According to r²SCAN+rVV10, a (0001) slab of rhombohedral Sn2MnTe4 [R-3m] has a work function of 4.96 eV. At the r²SCAN+rVV10 level, a (100) slab of orthorhombic La5Ge2C2 [Pbam] shows a work function of 2.77 eV. According to DFT (r2SCAN), the (010) surface of LaSn2 [Cmmm] has a work function of 3.18 eV. According to DFT (r2SCAN), the (111) surface of V6MnSi [Pm-3] has a work function of 3.78 eV.